RPBE//r2SCAN+rVV10 gives the reaction Mo(PhEt)2 → Mo(PhEt)* + PhEt* (Mo(PhEt)2 = bis(ethylbenzene)molybdenum) on bare Mo(110) (1.12 nm² cell) (remark: r2SCAN+rVV10 missed its lab check on barriers; a higher saddle may lie on the way; a structure isn't fully relaxed; crowded by its periodic images; the saddle may be that of another motion) a transition-state energy (relative to the separated reactants) of 0.07 eV.
ωB97M-V//r2SCAN+rVV10 predicts that the reaction [C2H3O2]* + HfCpCl3 → Cl* + [C2H3O2]Hf(C5H5)Cl2 (HfCpCl3 = trichloro(cyclopentadienyl)hafnium) at a full inhibitor layer of acetic acid (bound by AcOH + OH* → C2H3O2* + H2O; 3.4 per nm²) on amorphous SiO2 with 4.1 OH/nm² (1.45 nm² cell) (remark: not checked against measurements; an unconfirmed saddle; one patch of a glass that a learned potential made; the slab has a lower form) has a transition-state energy (relative to the separated reactants) of -0.03 eV and an activation barrier (from the adsorbed state) of 0.98 eV.
optB88-vdW//r2SCAN+rVV10 gives the reaction [C6H6N]* + HfCl4 → Cl* + [C6H6N]HfCl3 at a full inhibitor layer of aniline (bound by aniline → C6H6N* + ½ H2; 4.5 per nm²) on clean TiN(100) (1.78 nm² cell) (remark: not checked against measurements; from a constrained structure, not a true saddle; the constraint may raise the top) a transition-state energy (relative to the separated reactants) of 1.22 eV and an activation barrier (from the adsorbed state) of 1.65 eV.
optB88-vdW//r2SCAN+rVV10 gives the reaction [C5H14NSi]* + SiH2I2 → I* + [C5H14NSi]SiH2I* at a full inhibitor layer of (dimethylamino)trimethylsilane (bound by SiMe3(NMe2) → SiC5H14N* + ½ H2; 2.0 per nm²) on bare tungsten(110) (1.48 nm² cell) (remark: not checked against measurements) a transition-state energy (relative to the separated reactants) of 0.12 eV and an activation barrier (from the adsorbed state) of 0.67 eV.
ωB97M-V//r2SCAN+rVV10 gives the reaction [C4H9S]* + Ru(tmm)(CO)3 → [C4H9S]Ru(tmm)(CO)2* + CO (Ru(tmm)(CO)3 = tricarbonyl(trimethylenemethane)ruthenium) at a full inhibitor layer of butanethiol (bound by BuSH + OH* → C4H9S* + H2O; 2.7 per nm²), less one molecule per cell, on amorphous TiO2 with 4.1 OH/nm² (1.46 nm² cell) (remark: not checked against measurements; from a constrained structure, not a true saddle; one patch of a glass that a learned potential made) a transition-state energy (relative to the separated reactants) of 0.39 eV and an activation barrier (from the adsorbed state) of 1.07 eV.
HSE06-D3(BJ)//r2SCAN+rVV10 gives the reaction [C4H10O3P]H* + Hf(OtBu)4 → [C4H10O3P]Hf(OtBu)3* + tBuOH (Hf(OtBu)4 = tetrakis(tert-butoxo)hafnium) at a full inhibitor layer of butylphosphonic acid (bound by BuPO3H2 + OH* → PC4H10O3* + H2O; 3.3 per nm²) on amorphous HfO2 with 6.7 OH/nm² (1.19 nm² cell) (remark: not checked against measurements; one patch of a glass that a learned potential made) a transition-state energy (relative to the separated reactants) of 0.37 eV, a reaction energy (from the separated reactants to the adsorbed products) of 0.16 eV and a reaction energy (from the separated reactants to the separated products) of 0.46 eV.
ωB97M-V//r2SCAN+rVV10 predicts that the reaction O-H* + Ta(NMe2)5 → O-Ta(NMe2)4* + HNMe2 (Ta(NMe2)5 = pentakis(dimethylamido)tantalum) on amorphous Al2O3 with 7.2 OH/nm² (1.11 nm² cell) (remark: r2SCAN+rVV10 missed its lab check on barriers; one patch of a glass that a learned potential made; other bonds change too; the slab has a lower form) has a transition-state energy (relative to the separated reactants) of -1.29 eV.
rev-vdW-DF2//r2SCAN+rVV10 predicts that the reaction [C2H2N3]H* + Ru(EtCp)2 → [C2H2N3]Ru(EtCp)* + EtCpH (Ru(EtCp)2 = bis(ethylcyclopentadienyl)ruthenium) at a full inhibitor layer of 1,2,4-triazole (bound by triazole → C2H3N3*; 3.8 per nm²), less one molecule per cell, on bare ruthenium(0001) (1.57 nm² cell) (remark: not checked against measurements; an unconfirmed saddle) has a transition-state energy (relative to the separated reactants) of 1.68 eV and an activation barrier (from the adsorbed state) of 2.56 eV.
ωB97M-V//r2SCAN+rVV10 predicts that the reaction [C2F3O2]* + MoO2Cl2 → Cl* + [C2F3O2]MoO2Cl at a full inhibitor layer of CF3COOH (bound by CF3COOH + NH2* → C2O2F3* + NH3; 3.4 per nm²), less one molecule per cell, on amorphous Si3N4 surface with 4.3 NH2 nm⁻² and 4.3 NH nm⁻² (1.16 nm² cell) (remark: not checked against measurements; its edge-sharing tetrahedra may be unusually reactive; one patch of a glass that a learned potential made; the slab has a lower form) has a transition-state energy (relative to the separated reactants) of 0.94 eV, an activation barrier (from the adsorbed state) of 1.91 eV, a reaction energy (from the separated reactants to the adsorbed products) of -0.03 eV and a reaction energy (from the separated reactants to the separated products) of 0.66 eV.
optB88-vdW//r2SCAN+rVV10 gives the reaction O-H* + Hf(NMe2)4 → O-Hf(NMe2)3* + HNMe2 (Hf(NMe2)4 = tetrakis(dimethylamido)hafnium) at a full inhibitor layer of aniline (bound by aniline + OH* → C6H6N* + H2O; 2.3 per nm²), less one molecule per cell, on hydroxylated ZrO2(-111) in the monoclinic phase, with 4.5 bridging OH/nm² (1.33 nm² cell) (remark: not checked against measurements; other bonds change too) a transition-state energy (relative to the separated reactants) of -2.04 eV, a shift of the transition-state energy by the inhibitor (inhibited less uninhibited surface, each at its best site) of 0.18 eV, a reaction energy (from the separated reactants to the adsorbed products) of -2.09 eV and a reaction energy (from the separated reactants to the separated products) of -2.27 eV.
r2SCAN+rVV10 predicts that the reaction Si-H* + MoOCl4 → Si-MoOCl3* + HCl on (0001) face of 4H-SiC with a single hydrogen atom on every outermost silicon (0.98 nm² cell) (remark: this method missed its lab check on barriers; a lower path may exist; a spin crossing wasn't calculated; on the hexagonally stacked one of this polytype's two terraces) has a transition-state energy (relative to the separated reactants) of 2.23 eV.
PBE0-D3(BJ) on r2SCAN+rVV10 geometries gives the reaction Si-CH3 + H2O → Si-OH + CH4 of one molecule with one Si-CH3 bond in Si36N22C28H54 model of a-SiCN:H at 39 at% H (lowest found in a search over such bonds) (remark: barely checked against measurements; the glass is a bond-switching model; probably about 0.2 eV too low, to judge by coupled cluster on molecules) a transition-state energy (relative to the free gas and the empty glass) of 1.47 eV.
HSE06-D3(BJ)//r2SCAN+rVV10 gives the reaction O-H* + Ru(EtCp)2 → O-Ru(EtCp)* + EtCpH (Ru(EtCp)2 = bis(ethylcyclopentadienyl)ruthenium) at a full inhibitor layer of acetic acid (bound by AcOH + OH* → C2H3O2* + H2O; 3.4 per nm²), less one molecule per cell, on model native oxide of W: a-WO3, 4.1 OH nm⁻² (1.46 nm² cell) (remark: not checked against measurements; from a constrained structure, not a true saddle; one patch of a glass that a learned potential made) a transition-state energy (relative to the separated reactants) of 0.61 eV and a shift of the transition-state energy by the inhibitor (inhibited less uninhibited surface, each at its best site) of 0.74 eV.
optB88-vdW//r2SCAN+rVV10 gives the reaction [C4H10N]* + Hf(NMe2)4 → NMe2* + [C4H10N]Hf(NMe2)3 (Hf(NMe2)4 = tetrakis(dimethylamido)hafnium) at a full inhibitor layer of butylamine (bound by BuNH2 → C4H10N* + ½ H2; 6.1 per nm²), less one molecule per cell, on bare Cu(111) (1.48 nm² cell) (remark: not checked against measurements; a higher saddle may lie on the way; an inhibitor lifts off the surface, over an unknown barrier; includes a rearrangement of the surface; the top may be a constrained point on the way into the layer) a transition-state energy (relative to the separated reactants) of 0.80 eV.